DLPNO-CCSD(T)/CBS//B3LYP-D4 plus ωB97M-V/SMD solvation predicts that Ge-N bond breaking by aqueous HCl etchant on surface-oxidized Ge nitride (surface cluster model GeF3-NH2) (3 further explicit waters, etchant at 1 mol/L, its parts already together, associative path) (remark: this method missed its lab check; no saddle was found, so a constrained structure stands in for it) has a Gibbs energy of the first transition state relative to the separated reactants (Ge-Cl forms, 25 °C) of 31.2 kJ/mol.

ωB97M-V/C-PCM//B3LYP-D4 predicts that the hydrolytic cleavage of Si(CH3)(OH)2-OH (model cluster for low-k SiOCH) at its Si–O bond with the aid of H3PO4 in aqueous medium (3 further explicit waters, etchant at 1 mol/L, associative path) (remark: this method missed its lab check; in ωB97M-V/SMD it lies below a neighboring minimum, so is no barrier from that side) has a Gibbs energy of the first transition state relative to the separated reactants (Si-O forms and 2 H transfers, 25 °C) of 80.1 kJ/mol.

DLPNO-CCSD(T)/CBS//B3LYP-D4 plus ωB97M-V/SMD solvation predicts that the aqueous cleavage of the Si-Si bond of Si(SiH3)F2-SiH3 (a cluster model of silicon) by OH⁻ (2 further explicit waters, etchant at 1 mol/L, associative path) (remark: this method missed its lab check; no saddle was found, so a constrained structure stands in for it; in ωB97M-V/SMD it lies below a neighboring minimum, so is no barrier from that side) has a Gibbs energy of the first transition state relative to the separated reactants (Si-O forms, 25 °C) of 36.3 kJ/mol.

ωB97M-V/SMD//B3LYP-D4 gives the aqueous oxidation of the Ge-Ge bond of Ge(OGeH3)3-GeH3 (a cluster model of germanium under its native oxide) by H2O2 (3 further explicit waters, etchant at 1 mol/L, multistep oxidation) (remark: this method missed its lab check; in ωB97M-V/SMD it lies below a neighboring minimum, so is no barrier from that side) a Gibbs energy of the first transition state relative to the separated reactants (Ge-O forms and 2 H transfers, 25 °C) of 81.5 kJ/mol.

ωB97M-V/C-PCM//B3LYP-D4 predicts that the aqueous cleavage of the Si-N bond of SiF3-N(SiH3)2 (a cluster model of silicon nitride) by OH⁻ (no further explicit waters, etchant at 1 mol/L, associative path) (remark: this method missed its lab check; no saddle was found, so a constrained structure stands in for it; with so few waters the separated reactants lie too high, so the etchant seems too reactive) has a Gibbs energy of the first transition state relative to the separated reactants (Si-O forms, 25 °C) of 23.4 kJ/mol.

LC-ωPBE-D3(BJ)/SMD//B3LYP-D4 predicts that the aqueous cleavage of the Ge-Ge bond of GeH2(GeH3)-GeH3 (a cluster model of germanium) by OH⁻ (2 further explicit waters, etchant at 1 mol/L, direct path with no adduct) (remark: this method missed its lab check; no saddle was found, so a constrained structure stands in for it) has a Gibbs energy of the first transition state relative to the separated reactants (Ge-O forms, Ge-Ge breaks and H transfer, 25 °C) of 96.0 kJ/mol.

PBE0-D3(BJ)/SMD//B3LYP-D4 gives the aqueous cleavage of the Si-Sb bond of SiH2(OH)-SbH2 (a cluster model of antimony-doped silicon) by F⁻ with NH4⁺ (3 further explicit waters, etchant at 1 mol/L, its parts already together, associative path) (remark: this method missed its lab check; the vibrations don't confirm a saddle) a Gibbs energy of the first transition state relative to the separated reactants (Si-F forms, 25 °C) of 41.6 kJ/mol.

ωB97M-V/SMD//B3LYP-D4 gives the aqueous cleavage of the Si-C bond of SiF3-CH2Cl (a cluster model of a low-k film, as made or after a plasma) by water (3 further explicit waters, in pure water, associative path) (remark: this method missed its lab check; no saddle was found, so a constrained structure stands in for it) a Gibbs energy of the first transition state relative to the separated reactants (Si-O forms, 25 °C) of 21.4 kJ/mol.

LC-ωPBE-D3(BJ)/SMD//B3LYP-D4 gives aqueous oxidation of a corner SiF-Si linkage in an H-terminated 10-atom Si cluster that represents the (111) surface, by the HO2⁻ ion (3 further explicit waters, etchant at 1 mol/L, multistep oxidation) (remark: this method missed its lab check; no saddle was found, so a constrained structure stands in for it) a Gibbs energy of the first transition state relative to the separated reactants (Si-O forms, 25 °C) of 42.8 kJ/mol.

LC-ωPBE-D3(BJ)/SMD//B3LYP-D4 predicts that Si-O bond rupture in the Si(CH2OH)(OH)2-OSiH3 model cluster by water in aqueous solution, representing a low-k film or a silane monolayer (3 further explicit waters, in pure water, associative path) (remark: this method missed its lab check; in ωB97M-V/SMD it lies below a neighboring minimum, so is no barrier from that side) has a Gibbs energy of the first transition state relative to the separated reactants (Si-O forms and 2 H transfers, 25 °C) of 76.3 kJ/mol and a Gibbs energy of the second transition state relative to the separated reactants (Si-O breaks and H transfer, 25 °C) of 77.8 kJ/mol.

LC-ωPBE-D3(BJ)/SMD//B3LYP-D4 gives the cleavage of the Hf–O bond by H3PO4 in water for the Hf(OH)2F-OHf(OH)3 cluster model of HfO2 (3 further explicit waters, etchant at 1 mol/L, a path on which the metal first binds the new group) (remark: this method missed its lab check; includes the metal's uptake of water; the metal may hold too few waters; forms with a further bridge, which can be much lower, were left out) a Gibbs energy of the first transition state relative to the separated reactants (Hf-O forms, 25 °C) of -102.3 kJ/mol, a Gibbs energy of the first intermediate relative to the separated reactants (with the bond whole and a new group other than water on the metal, 25 °C) of -162.3 kJ/mol, a Gibbs energy of the second transition state relative to the separated reactants (H transfer, 25 °C) of -147.6 kJ/mol, a Gibbs energy of the second intermediate relative to the separated reactants (with the bond whole and a new group other than water on the metal, 25 °C) of -160.1 kJ/mol and a Gibbs energy of the third transition state relative to the separated reactants (Hf-O breaks, 25 °C) of -115.7 kJ/mol.

ωB97M-V/SMD//B3LYP-D4 gives the aqueous cleavage of the Si-N bond of Si(NHSiH3)F2-NHSiH3 (a cluster model of silicon nitride) by OH⁻ with N(CH3)4⁺ (3 further explicit waters, etchant at 1 mol/L, its parts already together, associative path) (remark: this method missed its lab check; in ωB97M-V/SMD it lies below a neighboring minimum, so is no barrier from that side; the vibrations don't confirm a saddle) a Gibbs energy of the first transition state relative to the separated reactants (Si-O forms and H transfer, 25 °C) of 23.6 kJ/mol.